1. diopside (CaMgSi2O6) (space group C2/c): r2SCAN0 ion-clamped dielectric constant 2.70
2. t-zirconium dioxide: PBE+D3 ion-clamped dielectric constant 5.50; vs lab value: electronic permittivity 4.9 (tetragonal, average over directions)
3. zinc-blende indium phosphide, on the r2SCAN+rVV10 structure: GGA-PBEsol (remark: on the structure from r²SCAN+rVV10) ion-clamped dielectric constant 11.6; vs lab value: electronic permittivity 9.6 (300 K)
4. SmScO3 (space group Pnma), on the r2SCAN structure: r2SCAN with independent particles and HSE06's gap ion-clamped dielectric constant 4.08
5. calcium metaniobate (CaNb2O6) (space group No. 60): HSE ion-clamped dielectric constant 4.07
6. double perovskite strontium yttrium niobate: HSE06+D3 ion-clamped dielectric constant 4.01
7. NaCl-type calcium selenide: HSE ion-clamped dielectric constant 4.96; vs lab value: electronic permittivity 5.04 (rock-salt)
8. rutile magnesium fluoride, on the r2SCAN+D4 structure: r²SCAN ion-clamped dielectric constant 1.95; vs lab value: electronic permittivity 1.9 (rutile)
9. KTP-type thallium titanyl phosphate: revPBE+D3 (remark: D3 may have made this false) ion-clamped dielectric constant 4.47
10. CdCl2-type nickel(II) chloride: GGA-PBEsol ion-clamped dielectric constant 5.19
11. beryllonite (sodium beryllium phosphate): r2SCAN+D3 ion-clamped dielectric constant 2.45
12. rock-salt quicklime (space group No. 225): revPBE ion-clamped dielectric constant 3.75; vs lab value: electronic permittivity 3.33 (rocksalt)
13. monoclinic lanthanum niobate, on the r2SCAN+D4 structure: r²SCAN ion-clamped dielectric constant 4.44
14. fluorite-type barium fluoride: revPBE ion-clamped dielectric constant 2.28; vs lab value: electronic permittivity 2.16
15. cubic lead(II) fluoride, on the r2SCAN+D4 structure: r²SCAN ion-clamped dielectric constant 3.16; vs lab value: electronic permittivity 2.9 (fluorite, approximate value)
16. cobalt bromide (CoBr2) (space group No. 164): PBE+D3 (remark: D3 may have made this false) ion-clamped dielectric constant 8.89